a dielectric-dependent hybrid + SOC gives Ba0.5Sr0.5ZrO3/SrSnO3 on Ba0.5Sr0.5ZrO3(001) a band offset VBM(first layer) − VBM(second layer) of 0.134 eV, a theoretical energy gap of the first layer of 5.496 eV and a theoretical energy gap of the second layer of 3.814 eV.
r²SCAN with HSE06 band edges predicts that a crystalline W₃HfC₄/amorphous HfO₂ gate stack, interfacial oxygen 7 nm⁻² (remark: a learned potential made the glass; doubtful) has a hole injection barrier of 3.81 eV.